{"compound": "Co₂GaZr₅", "space_group": "I4/mcm", "system": "substitutional Zn impurity at the Ga site (Zn_Ga), 1-in-4 replacement", "method": "DFT-LDA", "density of states within about 0.4 eV of the Fermi level [states/eV per atom]": 1.218}